formula	space group	system	functional	remark	result
amorphous ternary oxide containing indium and zinc in a mole ratio of 1 to 1	-	In atom (bonded to 5 O; 3.60 Å from the defect) at an O vacancy (charge 0; the missing O was bonded to 3 In; nearest metals In at 2.0 Å, In at 2.3 Å, In at 2.6 Å, Zn at 3.2 Å and Zn at 3.3 Å)	DFT-r2SCAN	such values missed their lab check, which had only other elements; a learned potential made the glass; it may ionize in a larger cell	quadrupole coupling C_Q of ¹¹⁵In -285 MHz; field-gradient asymmetry η 0.62
clean bixbyite In2O3(111) surface	-	C atom (bonded to O and 2 C) of intact adsorbed hexafluoroacetylacetone (enol), surface coverage 0.56 nm⁻²	HSE06 ΔSCF on r2SCAN+rVV10 geometries	its lab check passed, but had no case like this	core-level C 1s binding energy (from the vacuum level of the adsorbate-free surface, calibrated to one measured line) 291.92 eV
Ti_Hf substitutional defect in the Mo(110)/m-HfO2(010)/Mo(110) heterostructure	-	2.6 Å from the terminating plane of the electrode at interface 1, local bonding 1 Mo + 5 O, density per area 9.4×10¹³ cm⁻²	DFT-r2SCAN	one site in one model; only its sign was checked against measurements	shift of the electron barrier (positive if the effective work function rises) 0.08 eV
pristine Ta(110) slab	-	band of the bend of CH bonded to two C and two Ta (mixed with the C-C stretch of CH bonded to two C and Ta; the 5th highest in wavenumber of 9 such; 2 modes per cell) at the reacting site after the step RuCp2 → Ru(C5H5)* + C5H5*, simulation cell of 1.2 nm²	rev-vdW-DF2	such values missed their lab check in r2SCAN+rVV10; the product may have lower forms	harmonic wavenumber (intensity-weighted mean) 937 cm-1
wurtzite GaN	P63mc	F on N's site next to Sc on Ga's site, net spin 0 μB at charge +2 and 1 μB at charge +1	DFT-HSE06	one charge is never the lowest (negative U); from an extrapolated curve; such values missed their lab check	relaxation energy (charge +1, from the geometry of charge +2) 1.34 eV
platinum dialuminide (PtAl2)	Fm-3m, No. 225	vacancy-assisted Au migration, substitutional on the Al site, paired with V_Al	PBEsol on r2SCAN geometries	not checked against measurements; an upper bound; activation energies built on it missed their lab check	migration barrier (in all three dimensions) 0.83 eV; top of the highest hop in which the guest moves (above the lowest guest-vacancy pair) 0.68 eV
Ga2O3 in the amorphous phase	-	O atom (bonded to 3 Ga; 2.77 Å from the defect) at an O vacancy (charge +2; the missing O was bonded to 3 Ga; nearest metals Ga at 1.6 Å, Ga at 2.0 Å, Ga at 2.1 Å, Ga at 3.6 Å and Ga at 3.6 Å)	DFT-r2SCAN	not checked against measurements; a learned potential made the glass; includes a lasting rearrangement of the glass; without the cell's charged background, about 0.2 eV higher per unit of positive charge; with the core hole its sign may differ	initial-state O 1s binding-energy shift (relative to its element's mean in the defect-free film) 0.00 eV; initial-state O 1s binding-energy shift (relative to the same atom without the defect) 0.26 eV
monoclinic ZrO2	P21/c	Al on Zr's site next to C on O's site, charge +2, spin 1/2, on the O site with 3 Zr at a mean 2.09 Å, about C1 symmetry, nucleus: Zr with 6 O at 2.02 to 2.29 Å and 1 C at 2.63 Å, 2.63 Å from the atom with the most spin	DD-PBE0 on HSE06 geometries	the isotropic part lacks core polarization	axial ⁹¹Zr hyperfine coupling b (A∥ = a + 2b) -8.00 MHz